First-principles data

## Au2In2Lu (space group I4/mmm, no. 139)
optB86b-vdW results
remark: doubtful: it includes the strain energy of another functional's geometry
formation energy: -0.39 eV per atom